At the binary-encounter-Bethe (BEB) theory on G0W0 levels//ωB97X-D3(BJ) level, gaseous Al(iPr) (name: isopropylaluminium) (remark: not checked against measurements) shows an electron-impact ionization rate coefficient (Maxwellian electrons, kT = 2 eV) of 9.9e-16 m³/s, an electron-impact ionization rate coefficient (Maxwellian electrons, kT = 3 eV) of 5.4e-15 m³/s, an electron-impact ionization rate coefficient (Maxwellian electrons, kT = 5 eV) of 2.6e-14 m³/s and an electron-impact ionization rate coefficient (Maxwellian electrons, kT = 10 eV) of 1.1e-13 m³/s.
At the binary-encounter-Bethe (BEB) theory on G0W0 levels//ωB97X-D3(BJ) level, gaseous ZnMe(OiPr) (name: isopropoxo(methyl)zinc) (remark: not checked against measurements) shows an electron-impact ionization rate coefficient (Maxwellian electrons, kT = 2 eV) of 3.3e-16 m³/s, an electron-impact ionization rate coefficient (Maxwellian electrons, kT = 3 eV) of 2.8e-15 m³/s, an electron-impact ionization rate coefficient (Maxwellian electrons, kT = 5 eV) of 1.9e-14 m³/s and an electron-impact ionization rate coefficient (Maxwellian electrons, kT = 10 eV) of 1.1e-13 m³/s.
At the binary-encounter-Bethe (BEB) theory on G0W0 levels//ωB97X-D3(BJ) level, gaseous SnHCl (name: chlorohydridotin) (remark: not checked against measurements) shows an electron-impact ionization rate coefficient (Maxwellian electrons, kT = 2 eV) of 4e-16 m³/s, an electron-impact ionization rate coefficient (Maxwellian electrons, kT = 3 eV) of 3e-15 m³/s, an electron-impact ionization rate coefficient (Maxwellian electrons, kT = 5 eV) of 1.7e-14 m³/s and an electron-impact ionization rate coefficient (Maxwellian electrons, kT = 10 eV) of 7.6e-14 m³/s.
At the binary-encounter-Bethe (BEB) theory on G0W0 levels//ωB97X-D3(BJ) level, gaseous Nb(OMe)2 (name: dimethoxoniobium) (remark: not checked against measurements) shows an electron-impact ionization rate coefficient (Maxwellian electrons, kT = 2 eV) of 1.5e-15 m³/s, an electron-impact ionization rate coefficient (Maxwellian electrons, kT = 3 eV) of 7.3e-15 m³/s, an electron-impact ionization rate coefficient (Maxwellian electrons, kT = 5 eV) of 3.3e-14 m³/s and an electron-impact ionization rate coefficient (Maxwellian electrons, kT = 10 eV) of 1.3e-13 m³/s.
According to binary-encounter-Bethe (BEB) theory on G0W0 levels//ωB97X-D3(BJ), gaseous TiF3(OH) (name: trifluoro(hydroxo)titanium) (remark: not checked against measurements) has an electron-impact ionization rate coefficient (Maxwellian electrons, kT = 2 eV) of 3.2e-17 m³/s, an electron-impact ionization rate coefficient (Maxwellian electrons, kT = 3 eV) of 5e-16 m³/s, an electron-impact ionization rate coefficient (Maxwellian electrons, kT = 5 eV) of 5.3e-15 m³/s and an electron-impact ionization rate coefficient (Maxwellian electrons, kT = 10 eV) of 3.9e-14 m³/s.
At the binary-encounter-Bethe (BEB) theory on G0W0 levels//ωB97X-D3(BJ) level, gaseous IrCp(CO)(py) (name: carbonyl(cyclopentadienyl)(pyridine)iridium) (remark: not checked against measurements) shows an electron-impact ionization rate coefficient (Maxwellian electrons, kT = 2 eV) of 3.5e-15 m³/s, an electron-impact ionization rate coefficient (Maxwellian electrons, kT = 3 eV) of 1.7e-14 m³/s, an electron-impact ionization rate coefficient (Maxwellian electrons, kT = 5 eV) of 7.4e-14 m³/s and an electron-impact ionization rate coefficient (Maxwellian electrons, kT = 10 eV) of 3.1e-13 m³/s.
At the binary-encounter-Bethe (BEB) theory on G0W0 levels//ωB97X-D3(BJ) level, gaseous GaMeI (name: iodo(methyl)gallium) (remark: not checked against measurements) shows an electron-impact ionization rate coefficient (Maxwellian electrons, kT = 2 eV) of 8.2e-16 m³/s, an electron-impact ionization rate coefficient (Maxwellian electrons, kT = 3 eV) of 5.2e-15 m³/s, an electron-impact ionization rate coefficient (Maxwellian electrons, kT = 5 eV) of 2.6e-14 m³/s and an electron-impact ionization rate coefficient (Maxwellian electrons, kT = 10 eV) of 1.1e-13 m³/s.
According to binary-encounter-Bethe (BEB) theory on G0W0 levels//ωB97X-D3(BJ), gaseous LaEt3 (name: triethyllanthanum) (remark: not checked against measurements) has an electron-impact ionization rate coefficient (Maxwellian electrons, kT = 2 eV) of 2.1e-15 m³/s, an electron-impact ionization rate coefficient (Maxwellian electrons, kT = 3 eV) of 1.1e-14 m³/s, an electron-impact ionization rate coefficient (Maxwellian electrons, kT = 5 eV) of 5.2e-14 m³/s and an electron-impact ionization rate coefficient (Maxwellian electrons, kT = 10 eV) of 2.2e-13 m³/s.